Computed values

- SrCaMg4 (space group P63mc): PET-OMat-S (machine-learned potential) ΔHf -0.10 eV atom⁻¹